L21 Co$_{2}$NbGa was studied in r2SCAN meta-GGA, where its compression modulus equals 206 GPa.
KPbBiTeO$_{6}$ [#3] was studied in r2SCAN meta-GGA, where its compression modulus equals 102 GPa.